Computed values

Compound; Symmetry; Case; Method; Unit cell dimension a [Å]; Length of lattice vector c [Å]; Crystal density [g/cm³]; Mean NN distance [Å]; Minimum first-shell distance around C [Å]; Longest C bond length in the first coordination shell [Å]
Ge₈SiC₇; P3m1; (0001) in-plane biaxial strain of +1.6%; r2SCAN+rVV10; 2.969; 29.44; 5.122; 1.896; 1.569; 1.975